Computed values

According to r2SCAN meta-GGA, La₁₅LuO₇₂Si₂₄ [P1] has a magnetic moment of 0.00 μB/atom.